First-principles data

MgBr2 (R-3m)
functional: HSE06
calculated band gap: 5.60 eV
lab value: MgBr2 (P-3m1): band gap = 8.2 eV

Zn7Ag5Ca (Imm2)
functional: r2SCAN
resistivity times mean free path along worst axis: 15.6 ×10⁻¹⁶ Ω m²

SnAg2Yb (Fm-3m)
functional: HSE06
calculated band gap: 0.00 eV

CaNiCu2Ga4 (R-3m)
functional: r2SCAN
colour CIELAB (L*): 76
colour CIELAB (a*): 6
colour CIELAB (b*): -1
colour CIELAB (C*): 6

PuK6O6 (R-3)
functional: r2SCAN
bulk modulus: 26 GPa

AlZr4C2S (P-6m2)
functional: r2SCAN
interband ε2 (3 eV): 12
interband ε2 (5 eV): 9.2

IrCoKCl6 (C2)
functional: r²SCAN+U+rVV10
site moments (Co): 2.67 μB

NbTaTi3 (C2/m)
functional: r2SCAN
log moment slope with log volume: 7.64
hydrostatic bulk modulus: 129 GPa

Sn2AgCuCa (I-4m2)
functional: r2SCAN
interband ε2 (0.5 eV): 24
interband ε2 (0.75 eV): 18
interband ε2 (1 eV): 13
interband ε2 (1.25 eV): 10
interband ε2 (1.5 eV): 8.9
interband ε2 (2 eV): 12

IrRhFeSc (F-43m)
functional: r2SCAN
nearest neighbours (Fe–Rh): 2.69 Å
nearest neighbours (Sc–Ir): 2.69 Å

In2RhZr6 (P-62m)
functional: r2SCAN
remark: metallic, and in good metals electrons carry most of the heat
bulk over shear modulus: 2.18
longitudinal sound speed: 4.86 km/s
transverse sound speed: 2.59 km/s
mean sound speed: 2.90 km/s
Debye temperature: 308 K
minimum lattice thermal conductivity: 0.71 W/(m K)

Bi2GeO5 (Pnma)
functional: r2SCAN
density: 7.89 g/cm³

YTlK2O4 (P2/m)
functional: r2SCAN
distance to the next valence band: 0.01 eV

PuO2Cl2 (Pnma)
functional: r2SCAN
energy above hull: 0.0 meV/atom
cohesive energy: 4.52 eV/atom
density: 5.33 g/cm³
formation energy with spin-orbit coupling: -2.271 eV/atom

Zn3AgSr2 (Imm2)
functional: r2SCAN
interband ε2 (3 eV): 3.1
interband ε2 (5 eV): 3.4

Ag4La3Ba (P4/mmm)
functional: r2SCAN
shear modulus: 16.9 GPa
Young's modulus: 45.2 GPa
Poisson ratio: 0.34
density: 7.05 g/cm³
hydrostatic bulk modulus: 45.9 GPa
universal anisotropy index: 0.11

C26H18Mn4N20O10 (P-1)
functional: r²SCAN+rVV10
mean Bader charge (Mn): 1.61 e
mean Bader charge (C): 0.36 e
mean Bader charge (O): -1.27 e
mean Bader charge (N): -0.37 e
mean Bader charge (H): 0.24 e

Zn4Pt5Mo (P4/mmm)
functional: r2SCAN
formation energy: -0.56 eV per atom

RuCr4V5 (P4/mmm)
functional: r2SCAN
permittivity at 633 nm (ε1): 18
permittivity at 633 nm (ε2): 31

Zn3Pt4Ti (Pmma)
functional: r2SCAN
mean Bader charge (Ti): 1.64 e
mean Bader charge (Pt): -0.86 e
mean Bader charge (Zn): 0.61 e

Ba7HfB6O18 (R-3)
functional: r2SCAN
volume: 15.1 Å³ per atom

In2Te3 (Cc)
functional: GW (G₀W₀@r²SCAN)
calculated least direct gap: 1.41 eV
quasiparticle weight at valence top: 0.75
quasiparticle weight at conduction bottom: 0.78
calculated band gap with spin-orbit coupling: 1.27 eV
calculated least direct gap with spin-orbit coupling: 1.27 eV
lab value: In2Te3 (F-43m): smallest direct gap = 1.14 eV (298 K); In2Te3 (sphalerite, high-temperature, F-43m): band gap = 1.0 eV (298 K, approximate)

InAgCa3 (Cmcm)
functional: r2SCAN
reflectance (450 nm): 37 %
reflectance (550 nm): 61 %
reflectance (633 nm): 74 %
reflectance (650 nm): 75 %

AlCu5Si2 (Pbam)
functional: r2SCAN
absorption of a small sphere in water (400 to 700 nm): 19 μm²/μm³
absorption of a small sphere in water (700 to 1350 nm): 2.6 μm²/μm³